Computed values

Formula & Space group & System & Method & Remark & Result \\
\hline
monoclinic Bi1 Ga2 O6 Sb1 & Cm & - & WC & doubtful: it includes the strain energy of another functional's geometry & energy of mixing from BiGaO3 and SbGaO3 in the Cm structure 7.307 meV/atom \\
triclinic Ag2 Co1 F6 Pd1(110) surface & P$\bar{1}$ & 6.4 Å film & PBEsol+U & - & ionization energy 6.81 eV \\
trigonal Mn1 Ni1 Se2 & P$\bar{3}$m1 & point defect Va$_\text{Se}^{0}$, 36-atom cell & PBEsol+DMFT & - & largest lasting moment of a d shell in the paramagnet 4.217 μB; largest instantaneous moment of a d shell 4.292 μB \\
cubic Rh1 V7 & Im$\bar{3}$m & point defect Pt$_\text{Rh}$, 1 in 4 & r²SCAN+rVV10 & - & substitution energy -0.48 eV \\
tetragonal Bi1 F4 Li1(101) surface & I4$_1$/a & 4.8 Å film & DFT-PBEsol & - & surface energy 0.50 J/m2 \\
Fe4Co4Si3Ge & Pm & - & vdW-DF-cx & - & density of states within about 0.4 eV of the Fermi level 0.998 states/eV per atom; spin polarisation near the Fermi level -43.52 %; largest spin moment on one atom 2.215 μB \\
Ti6Rh7Al16 & Fm-3m & Nb substituting for Ti, 1 in 6 & DFT-PBEsol & - & substitution energy 0.01 eV \\
CuTa2O6 & P-1 & - & PET-OMat-S (machine-learned potential) & doubtful: the cells may differ in a second way, such as a distortion that only some of them made, so their differences needn't come from the stated change & volume 12.9 Å³/atom \\